Calculated properties

Ag10In3SnSb2 in Pm, neutral In vacancy (next to 12 Ag), 32-atom cell by SOGGA (remark: doubtful: a label or description may not fit the structure that was computed) → average DOS within approximately ±0.4 eV of the Fermi level 0.332 states/eV per atom
Ge5 Te1 Y8 in I-4, #82 by HSE12 → average DOS within approximately ±0.4 eV of the Fermi level 0.585 states/eV per atom
6H-BaRuO3 in P6_3/mmc, #194, Sn substituting for Ru (site 2 of 2), 1/6 substitution by DFT (r2SCAN) → unit-cell edge length a 5.752 angstrom, c-axis length 14.12 angstrom, ⟨d⟩ from the doped site to its 6 NNs 2.055 angstrom, relative change in volume per atom 2.150 %
Hf1 Nb2 Se6 in C2/m, #12 by HISS → average DOS within approximately ±0.2 eV of the Fermi level 0.375 states/eV per atom
As2 Sr4 Te1 in Fd-3m, #227, Ba substituting for Sr, 3.12% Ba doping by HSE12 (remark: doubtful: differences from other cells or methods may come from unequal k-meshes, smearings or other settings) → calculated largest spacing between adjacent energy levels near the Fermi level 2.090 eV, calculated highest occupied to lowest unoccupied eigenvalue gap 2.090 eV
Ir5 Ru1 (1 1 0) in P4/mmm, #123, 7.6-Å-thick slab by DFT (LDA) → average DOS within approximately ±0.2 eV of the Fermi level 1.325 states/eV per atom
WP2 in C2/m, N substituting for P (6-fold site), 1 in 24 by DFT (r2SCAN) → average DOS within approximately ±0.4 eV of the Fermi level 0.315 states/eV per atom
Y8Nb4Ir16GaSi11 in Imm2 by r2SCAN-L → average DOS within approximately ±0.4 eV of the Fermi level 0.571 states/eV per atom